Simulation summary

[MACE-MPA-0 (machine-learned potential)] NbTa4Mo (C2/m, monoclinic): heat of formation = -0.06 eV per atom